Computed values

With rev-vdW-DF2//r2SCAN+rVV10, we obtain for the reaction AcOH → C2H3O2* + H* (by C-H scission; AcOH = acetic acid) on clean (111) facet of Cu (0.88 nm² cell) (remark: not checked against measurements) a reaction energy with the products still adsorbed, referenced to the separated reactants of 0.23 eV.

Calculations on the ligand transfer F* + AlCl3 → Cl* + AlFCl2, which hands Cl to a top Si atom (originally bonded to 3 O and 1 F) on α-cristobalite SiO2(101) slab with a surface concentration of 4.9 F atoms per nm² (1.63 nm² cell) with transition-state theory on ωB97M-V//r2SCAN+rVV10 with a CCSD(T) cluster correction (remark: r2SCAN+rVV10 missed its lab check on barriers; a higher saddle may lie on the way; the products lie above the transition state) yield a log10(rate/s⁻¹) per free site, from the gas at 1 Torr and 150 °C of -4.1, a log10(rate/s⁻¹) per free site, from the gas at 1 Torr and 250 °C of -3.2, a log10(rate/s⁻¹) per free site, from the gas at 1 Torr and 350 °C of -2.5, a common logarithm of the elementary-step rate constant in s⁻¹ at 150 °C, referenced to the adsorbed state of 0.3, a common logarithm of the elementary-step rate constant in s⁻¹ at 250 °C, referenced to the adsorbed state of 2.5 and a common logarithm of the elementary-step rate constant in s⁻¹ at 350 °C, referenced to the adsorbed state of 4.0.

With PBEsol on r2SCAN+rVV10 geometries, we obtain for the 8-formula-unit perovskite SrHfO3 cell containing 1 Y and 1 Nb in place of Hf atoms (lowest arrangement found, stress-free, space group P-1, pseudocubic axes a ≤ b ≤ c) (remark: not checked against measurements) a mean Z*_aa(Nb) of 7.16 e, an average Nb Born charge Z* parallel to b of 7.14 e, a site-averaged BEC of Nb along c of 6.60 e, a mean Z*_aa(Y) of 4.32 e, an average Y Born charge Z* parallel to b of 4.28 e and a site-averaged BEC of Y along c of 4.63 e.

With HSE06 hybrid DFT, we obtain for the vacancy–Mg complex (VO–MgAl) in corundum (alumina) (charge 0, spin 1/2, about C1 symmetry, nucleus: O with 4 Al at 1.87 to 1.98 Å, 3.26 Å from the atom with the most spin) an integrated p spin density inside the atomic PAW sphere of 0.024 electrons.